Simulation summary

orthorhombic BaSrCu2Ge6 in No. 38 / GGA-PBEsol / mean atomic volume: 20 Å3/atom
monoclinic In2Ga4TeS3Se2 in No. 8 / PET-OMat-S+D3(BJ) (machine-learned potential) / mean atomic volume: 25 Å3/atom
beta-Co2As2O7 in No. 12 / PET-OMat-S (machine-learned potential) / lowest optical phonon frequency at Γ (imaginary shown as negative): -86.26 cm^-1
Ca2Ni in Pnma, (010) surface, 7.9 Å film / OFR2 (remark: doubtful: it includes the strain energy of another functional's geometry) / E_surf: 0.8 J/m^2
magnetite (Fe3O4) in No. 227, substitutional Pb on the Fe site (Pb_Fe) (4-fold site), dopant: Pb, 16.7% / HSE03 / net spin magnetic moment per cell: 23.99 Bohr magnetons / highest spin moment of any atom: 4.069 Bohr magnetons
orthorhombic Ti5Co6Ni(001) surface in No. 71, 5.9 Å thick / HSE (remark: doubtful: it includes the strain energy of another functional's geometry) / E_surf: 2.6 J/m^2
orthorhombic Hg3SeTe2(010) surface in No. 44, 13.6 Å thick / LDA (remark: doubtful: the gap is so narrow that the bands may be crossed or inverted) / calculated minimum direct band gap: 0.141 eV
tetragonal CaMgLaAg in No. 99, substitutional In on the Mg site (In_Mg), substitution level 1/8 / r²SCAN+SOC (remark: doubtful: it includes the strain energy of another functional's geometry) / substitution energy: -1.1 eV
LiAlP2S6, Te substituting for P in a sheet, 1 in 8 / r²SCAN (remark: doubtful: it includes the strain energy of another functional's geometry) / substitution energy: 3.4 eV
trigonal TiMo3S2Se6 in No. 156, neutral vacant S site (Va_S) (site 2 of 2), 48 atoms per supercell / r²SCAN+rVV10 / DOS within ~0.4 eV of E_F: 0.163 states/eV per atom
VRh2Pt in Ama2, (100) surface, 6.5 Å film / r²SCAN / DOS within ~0.2 eV of E_F: 1.280 states/eV per atom
trigonal Ca3Cu6As3SbP2 in No. 157 / GGA-PBEsol / DOS within ~0.4 eV of E_F: 0.587 states/eV per atom / enthalpy of mixing ΔH_mix from the P3m1 end members CaCu2AsSb and CaCu2AsP: 1.14 meV per atom
orthorhombic CaPtSi(010) surface in No. 62, 8.7 Å thick / r²SCAN+SOC (remark: doubtful: it includes the strain energy of another functional's geometry) / E_surf: 1.1 J/m^2
tetragonal Ti4SnTe8 in No. 119, neutral Te antisite on the Ti site (Te_Ti), 26 atoms per supercell / PBEsol+DMFT / largest local d moment surviving at long times in the paramagnet: 0.703 Bohr magnetons / max. d-shell μ_inst: 1.700 Bohr magnetons
InSiTe3 in P-31m, sheet, 2 layers / r²SCAN+D4 / calculated minimum direct band gap: 0.996 eV
cubic Mn4CuS8(001) surface in No. 216, 13.8 Å thick / HSE (remark: not the ground state) / work function Φ: 5.7 eV